DFT results

Q: What does r2SCAN+rVV10 give for lanthanum-doped wurtzite AlN (25% of cation sites) (fully relaxed, single Al36La12N48 SQS, single domain) (remark: not checked against measurements)?
A: The C11 is 250 GPa, the C12 is 119 GPa, the C13 is 100 GPa, the C33 is 276 GPa and the C44 is 67 GPa.

Task: estimate the DFT (PBEsol) result for C-alloyed polar Pca2₁ HfO2 with C on 6.25% of cation sites (cell and ions relaxed to zero stress, single Hf30C2O64 SQS cell).
Answer: average clamped static dielectric constant 21.0, ε_11^S (static, a = long axis) 19.1, κ along b (static, fixed strain) 21.6 and static k value along the polar c axis at fixed strain 22.3

Q: What does LAK give for Re3P4 (C2/m, #12) (r²SCAN geometry, b < c < a setting)?
A: The resistivity times electron mean free path (same λ for all states, from the directional mean of the conductivity) is 19.3 ×10⁻¹⁶ Ω m².

Q: What does HSE06 hybrid DFT give for the Cu-N pair (Cu_{i}–N_{O}) in α-quartz silica (charge +1, spin 1/2, about C1 symmetry, nucleus: O with 2 Si at 1.63 to 1.64 Å, 2.64 Å from the atom with the most spin)?
A: The a_iso(¹⁷O) is -11.4 MHz, the ¹⁷O dipolar hyperfine coupling T (A∥ = a_iso + 2T) is -2.67 MHz, the eQV_zz/h at the ¹⁷O nucleus is -5.06 MHz, the quadrupolar asymmetry parameter η_Q is 0.54, the N↑ − N↓ in the atom's Voronoi cell is 0.013 electrons and the atomic s spin population ρ_s (PAW sphere) is 0.001 electrons.

Task: estimate the PBEsol + dilute-defect thermodynamics with r2SCAN vibrations result for an Al antisite on the Ca site (Al_{Ca}) in Al4Ca (I4/mmm, #139) (remark: not checked against measurements).
Answer: base-10 logarithm of the equilibrium number of defects per lattice site at 400 °C in the stoichiometric compound -4.9, log10 of the equilibrium defect site fraction (per lattice site) at 400 °C, 0.2 at.% Al excess -2.7 and log10 of the equilibrium defect site fraction (per lattice site) at 400 °C, 0.2 at.% Ca excess -15.7

Task: estimate the harmonic transition-state theory on optB88-vdW//rev-vdW-DF2 result for splitting of chemisorbed AlH(CH3)I into adsorbed AlH(CH3) and an iodine adatom on Al-terminated Al3Ta(110) (remark: the same calculation in rev-vdW-DF2 missed its lab check on barriers).
Answer: lg(k_fwd/s⁻¹) at 200 °C 8.3, lg(k_fwd/s⁻¹) at 300 °C 9.0, lg(k_fwd/s⁻¹) at 400 °C 9.4, log10 k_b (s⁻¹ per site, unit coverages) at 300 °C 11.2 and log10 of the reactive sticking coefficient at 300 °C 0.0

Task: estimate the r2SCAN+rVV10//rev-vdW-DF2 result for the reaction MoO2Cl2(g) + 5/3 Si3H8(g) → MoSi2(s) + SiCl2(g) + 2 SiO(g) + 20/3 H2(g) (remark: this method missed its lab check, putting depositions too far uphill).
Answer: ΔE_rxn (electronic) 1.76 eV, reaction free energy at 200 °C with each gas at 1 bar -2.33 eV, reaction free energy at 300 °C with each gas at 1 bar -3.09 eV and reaction free energy at 400 °C with each gas at 1 bar -3.87 eV

Q: What does r2SCAN ΔSCF on r2SCAN+rVV10 geometries give for a C atom (bonded to H, 2 C and Hf; one of 5 alike) of intact adsorbed HfCp(NMe2)3 on 0.5 ML O(3-fold hollow)/Mo(110)-(2×1) (adsorbed at an areal density of 0.89/nm²) (remark: its lab check passed, but had no case like this; at best metastable, as a reacted form is lower; the hole is probably overscreened in this small cell; a charge-transfer final state, so the main line may lie higher)?
A: The BE(C 1s) relative to the Fermi edge with single-line experimental calibration is 285.02 eV.